Calculated properties

1. amorphous SiO2 with 4.1 OH per nm², band of the skeletal bend at N bonded to two C and Hf (mixed with the skeletal bend at Hf bonded to N and four O; one mode per cell) at the reacting site after the step O-H* + (O)2Hf(NEtMe)2* → (O)3Hf(NEtMe)* + HNEtMe (earlier: Hf(NEtMe)4 binds at O-H and loses NEtMe as HNEtMe, then the grafted group loses NEtMe as HNEtMe to another O-H), 1.5 nm² cell: DFT-PBEsol (remark: not checked against measurements; one small patch, and a learned potential made the glass; the product may have lower forms; rough, from few k-points) I_IR per cell (in-plane, x + y) 12 km/mol